DFT results

| crystal | symmetry | system | method | result |
|---|---|---|---|---|
| orthorhombic Ba7HfN6 | Pbcn | - | r2SCAN | 5p-projected electron count per Ba site in the occupied bands 5.9; band center ε_5p − E_VBM of occupied Ba states -12.54 eV; 5d-projected electron count per Hf site in the occupied bands 2.6; band center ε_5d − E_VBM of occupied Hf states -1.94 eV; 2p-projected electron count per N site in the occupied bands 4.6; band center ε_2p − E_VBM of occupied N states -0.94 eV |
| monoclinic C10H10N6O | C2/c | - | r2SCAN+rVV10 | effective mass of electrons 4.90 m_0 |
| tetragonal BaNiCuAs2 | I-4m2 | - | r2SCAN | 4s-projected electron count per As site in the occupied bands 1.8; EF-referenced center of mass of the occupied As 4s partial DOS -11.28 eV; 4p-projected electron count per As site in the occupied bands 4.2; EF-referenced center of mass of the occupied As 4p partial DOS -3.34 eV |
| SrCa3Cu2 | C2/m | - | r2SCAN | electronic DOS at the Fermi energy 0.74 per eV per atom |
| orthorhombic RbMnThSe3 | Cmcm | - | r2SCAN+rVV10 | electronic density of states N(EF) with SO coupling 0.24 per eV per atom |
| cubic Fr2MnBr6 | Fm-3m | - | r2SCAN+U+rVV10 | mean atoms-in-molecules (AIM) charge on Fr 0.86 e; mean atoms-in-molecules (AIM) charge on Mn 1.45 e; mean atoms-in-molecules (AIM) charge on Br -0.53 e |
| hexagonal MgTa3B8 | P6/mmm | - | r2SCAN | atomic volume 9 Å3/atom |
| Ni4AgIn | F-43m | - | r2SCAN + spin-orbit coupling | spin magnetization μ₀M 0.27 T |
| hexagonal Ti4AuSiC2 | P-6m2 | - | r2SCAN | ρλ along the worst axis 24.4 ×10⁻¹⁶ Ω m² |
| Fe(CF3SO3)2·6H2O | P-1 | - | r2SCAN+U+rVV10 | formation energy per atom -1.3 eV/atom |
| LiHgVO4 | P-421m | - | r2SCAN+rVV10 | calculated band gap 2.8 eV |
| Sc3FeRu4 | P4/mmm | - | r2SCAN | formation energy per atom -0.4 eV/atom |
| rhombohedral Sr3LuIrO6 | R-3c | - | r2SCAN | 2p-projected electron count per O site in the occupied bands 5.1; band center ε_2p − E_VBM of occupied O states -3.66 eV |
| tetragonal AcCdSbO | P4/nmm | 121Sb Mössbauer spectrum | r2SCAN | antimony isomer shift referenced to InSb 0.46 mm/s; Sb quadrupole coupling constant -3.45 mm/s; antimony electric field gradient (Vzz) 7.86 ×10²¹ V/m²; EFG asymmetry parameter η at the Sb site 0.00 |
| Y2Pd3GaSi4 | P-4m2 | - | r2SCAN | formation energy per atom -0.8 eV/atom |
| Na2Cr2TiTe6 | C2/m | - | r2SCAN+rVV10 | Cr NQCC (absolute value) 1.55 MHz; position of the highest-frequency peak in the chromium NQR spectrum 0.854 MHz; titanium electric field gradient (Vzz) 0.58 ×10²¹ V/m²; EFG asymmetry parameter η at the Ti site 0.94; Ti NQCC (absolute value) 3.44 MHz; position of the highest-frequency peak in the titanium NQR spectrum 0.667 MHz |
| tetragonal Y2AgO2 | I4/mmm | - | r2SCAN | ε2^inter(0.5 eV) 13; ε2^inter(0.75 eV) 9.2; ε2^inter(1 eV) 3.5; ε2^inter(1.25 eV) 1.8; ε2^inter(1.5 eV) 2.1; ε2^inter(2 eV) 2.0 |
| triclinic Ag5NpCl12 | P-1 | - | r2SCAN+rVV10 | formation energy per atom -1.0 eV/atom |
| La4SbAs2P | P2/m | - | r2SCAN+rVV10 | elastic constant C11 121 GPa; elastic constant C12 36.2 GPa; elastic constant C13 48.7 GPa; elastic constant C22 121 GPa; elastic constant C23 48.8 GPa; elastic constant C33 109 GPa |
| orthorhombic BaTl3 | Cmcm | - | r2SCAN | barium electric field gradient (Vzz) 1.07 ×10²¹ V/m²; EFG asymmetry parameter η at the Ba site 0.72; Ba NQCC (absolute value) 6.11 MHz; position of the highest-frequency peak in the barium NQR spectrum 3.31 MHz |
| tetragonal CuSnP2 | I-42d | - | HSE06 | calculated band gap 0.0 eV |
| rhombohedral Sm6IrO12 | R-3 | - | r2SCAN | magnitude of the Ir spin magnetic moment with spin-orbit coupling, excluding 4f moments 1.16 Bohr magnetons |
| orthorhombic Sr2GaSnBi | Pmmn | - | r2SCAN+rVV10 | volume-specific absorption cross-section σ_abs/V of a small sphere in H₂O (400–700 nm) 14 μm²/μm³; volume-specific absorption cross-section σ_abs/V of a small sphere in H₂O (700–1350 nm) 5.8 μm²/μm³ |
| SrHf7O15 | P1 | - | r2SCAN | calculated smallest valence-to-conduction band separation at the same k-point 4.79 eV; calculated band gap with SOC 4.78 eV |
| tetragonal Ag2CuSn | P4/mmm | - | r2SCAN | elastic constant C11 123 GPa; elastic constant C12 96.3 GPa; elastic constant C13 78.8 GPa; elastic constant C33 129 GPa; elastic constant C44 29.1 GPa; elastic constant C66 42.7 GPa |
| tetragonal V2WRu | P4/mmm | - | r2SCAN | ρλ along the worst axis 13.8 ×10⁻¹⁶ Ω m² |
| orthorhombic HfAs2 | Pnma | - | r2SCAN | intensity reflection coefficient at 450 nm 50 %; intensity reflection coefficient at 550 nm 50 %; intensity reflection coefficient at 633 nm 49 %; intensity reflection coefficient at 650 nm 50 % |
| trigonal NiGeAsO6 | P-31c | - | HSE06 | max abs(m) in Ni atomic spheres 1.91 Bohr magnetons; max abs(m) in O atomic spheres 0.17 Bohr magnetons |
| tetragonal Y2Ni4RuGa3 | P-4m2 | - | r2SCAN | mean atoms-in-molecules (AIM) charge on Y 1.74 e; mean atoms-in-molecules (AIM) charge on Ni -0.61 e; mean atoms-in-molecules (AIM) charge on Ru -0.58 e; mean atoms-in-molecules (AIM) charge on Ga -0.15 e |
| orthorhombic Fe2AlO2(BO3) | Pbam | - | r2SCAN+U shifted to the HSE06 gap | refractive index na at 589 nm 1.94; refractive index for 589 nm light polarised parallel to the b-axis 1.91; refractive index n in the crystallographic c direction at λ = 589 nm 1.86 |
| monoclinic SbP4O12 | P21 | - | r2SCAN | 2p-projected electron count per O site in the occupied bands 4.8; band center ε_2p − E_VBM of occupied O states -4.38 eV |
| monoclinic Y2Co17C | C2/m | - | r2SCAN | magnetic moment 1.4 Bohr magnetons per atom |